Simulation summary

We ran r²SCAN with spin–orbit coupling on GaScMnS4 [Pnma] and found that its MAE density is 0.015 MJ/m³ and its MAE is 0.014 meV per magnetic atom.

When Zr6Fe2Pt [Immm] is calculated with r²SCAN with spin–orbit coupling, the MAE density is 0.084 MJ/m³ and the MAE is 0.091 meV per magnetic atom.

We ran r²SCAN with spin–orbit coupling on NaGdO2 [I41/amd] and found that its MAE density is -0.69 MJ/m³ and its MAE is -0.25 meV per magnetic atom.

We ran r²SCAN with spin–orbit coupling on Pd2V3Ti3 [R32] and found that its MAE density is 0.15 MJ/m³ and its MAE is 0.037 meV per magnetic atom.